When GaB₄AsSb₄ in #8 (-3.6% biaxial strain in the (001) plane, other dimensions held) is calculated with optB88-vdW, the electronic DOS in a window of about ±0.2 eV centered on the Fermi energy is 0.055 states/eV per atom. When ordered Ge₁.₇₅Si₀.₂₅C in #156 is calculated with DFT-LDA, the electronic DOS in a window of about ±0.4 eV centered on the Fermi energy is 0.182 states/eV per atom.